DFT results

Experimentally, the interface of Ge with Si (amorphous) has a conduction band offset of 0.5 eV (Si's edge is the higher, film, a-Si/a-Ge, from optical gaps and measured zero valence offset). Experimentally, the interface of Si with Ge has a valence band offset of 0.83 eV (in size, film, Ge pseudomorphically strained on Si, X-ray photoelectron spectroscopy).
Q: What does HSE06 with spin–orbit coupling give for the Ge/Si interface on Si0.375Ge0.625(110)?
A: The electron barrier from the first layer into the second is -0.415 eV, the hole barrier from the first layer into the second is 0.750 eV, the computed first layer's gap is 0.602 eV and the computed second layer's gap is 0.937 eV.

Q: What does r2SCAN+rVV10 with HSE06 band edges give for the tetragonal ZnGeAs2(110)/cubic SiGe(110) heterojunction?
A: The valence offset (film less substrate) is -0.196 eV and the conduction offset (film less substrate) is -0.183 eV.

Task: estimate the r2SCAN+rVV10 result for F-43m GaP(110) on I-42d AgAlTe2(101).
Answer: work of separation 0.506 J/m², shortest distance across 2.38 Å and interface dipole 0.107 eV

Task: estimate the HSE06 with spin–orbit coupling result for the GaSb/GaSb0.5As0.5 interface on GaAs0.25Sb0.75(001).
Answer: electron barrier from the first layer into the second -0.449 eV, hole barrier from the first layer into the second 0.285 eV, computed first layer's gap 0.679 eV and computed second layer's gap 0.515 eV

Q: What does r2SCAN+rVV10 with HSE06 band edges give for the tetragonal SnF4(001)/cubic LiF(100) heterojunction?
A: The valence offset (film less substrate) is -3.62 eV and the conduction offset (film less substrate) is -9.93 eV.

Q: What does r2SCAN+rVV10 give for P4/mmm TiAlN2(001) [rock salt (100)] on Pm-3m KZnF3(100) (remark: this method failed a lab check: work of separation)?
A: The work of separation is 1.92 J/m².

Task: estimate the r2SCAN+rVV10 result for tetragonal Tb2O2Te(103) grown on cubic SnF3(110).
Answer: work of separation 1.03 J/m², shortest distance across 2.22 Å and interface dipole -1.76 eV

Q: What does a dielectric-dependent hybrid with spin–orbit coupling give for the NaSbO3/AgNbO3 interface on LaAl0.5Sc0.5O3(001)?
A: The hole barrier from the first layer into the second is -1.47 eV, the computed first layer's gap is 3.17 eV and the computed second layer's gap is 2.25 eV.

Q: What does r2SCAN with HSE06 band edges give for Cd in contact with ZnS(001) (remark: this method failed a lab check: a barrier's change between two contacts on one III–V crystal; this method failed a lab check: a barrier's change between two nitrides or other such compounds on Si or Ge)?
A: The electron barrier is 1.67 eV and the hole barrier is 1.69 eV.

Q: What does r2SCAN+rVV10 with HSE06 band edges give for the cubic CdS(110)/trigonal Ba3MgNb2O9(11-20) heterojunction?
A: The valence offset (film less substrate) is 1.37 eV and the conduction offset (film less substrate) is -0.776 eV.

Task: estimate the r2SCAN with HSE06 band edges result for Y on Ge(110).
Answer: electron barrier 0.604 eV and hole barrier 0.0487 eV

Q: What does r2SCAN+rVV10 give for I4/mmm La2BiO2(101) on F-43m ZnS(110)?
A: The shortest distance across is 1.97 Å and the interface dipole is -2.61 eV.

Measurements on Al on HfO2 find a Schottky barrier for electrons of 2.3 eV (film, zero-field, Al/HfO2/SiO2/Si stack, internal photoemission).
Q: What does r2SCAN+rVV10 with HSE06 band edges give for cubic Al(100)/tetragonal HfO2(001) (remark: this method failed a lab check: a barrier's change between two metals on one substrate)?
A: The electron barrier is 1.26 eV and the hole barrier is 5.04 eV.

Q: What does r²SCAN give for Sc2B2O (space group No. 38) (remark: the crystal is unstable)?
A: The energy given off on taking up solid Mg is 5.48 eV per Mg atom.

Task: estimate the r²SCAN result for V3P (space group No. 82).
Answer: shear modulus 101 GPa and Young's modulus 261 GPa

Task: estimate the r2SCAN+rVV10 result for cubic TbHg(111) grown on hexagonal AlN(0001)A, lattice match 3.
Answer: shortest distance across 2.20 Å and interface dipole -0.251 eV

Task: estimate the r2SCAN+rVV10 with HSE06 band edges result for Fm-3m Pt(111) on Immm Na2PtO2(011) (remark: this method failed a lab check: a barrier's change between two metals on one substrate).
Answer: electron barrier 2.39 eV and hole barrier 0.799 eV

Task: estimate the r2SCAN+rVV10 result for hexagonal TiB2(10-12) grown on tetragonal SnO2(100) (remark: this method failed a lab check: work of separation).
Answer: work of separation 3.99 J/m²

Task: estimate the r2SCAN+rVV10 with HSE06 band edges result for the trigonal MgCl2(0001)/orthorhombic DyCl3(010) heterojunction (remark: 4f levels left out).
Answer: valence offset (film less substrate) -0.494 eV and conduction offset (film less substrate) 1.72 eV

Q: What does r2SCAN+rVV10 with HSE06 band edges give for the tetragonal MgF2(101)/rhombohedral ZnPtF6(11-20) heterojunction, lattice match 2?
A: The valence offset (film less substrate) is -1.00 eV and the conduction offset (film less substrate) is 4.36 eV.

Q: What does r2SCAN+rVV10 with HSE06 band edges give for the tetragonal ZrO2(100)/tetragonal CaWO4(001) heterojunction, lattice match 2?
A: The valence offset (film less substrate) is 1.02 eV and the conduction offset (film less substrate) is 1.13 eV.

Q: What does r2SCAN+rVV10 give for monolayer GaTe on Pt(111)?
A: The unrelaxed work of separation is 1.28 J/m², the spacing is 2.42 Å, the work function of the contact is 5.82 eV and the change of vacuum level on adding the sheet is -1.36 eV.

Task: estimate the r2SCAN+rVV10 with HSE06 band edges result for the cubic NaCl(110)/orthorhombic LaAsTe(001) heterojunction.
Answer: valence offset (film less substrate) -4.29 eV and conduction offset (film less substrate) 1.94 eV

Q: What does r2SCAN+rVV10 give for cubic PrPt2(111) grown on hexagonal Li3As(0001) (remark: this method failed a lab check: work of separation)?
A: The work of separation is 1.56 J/m².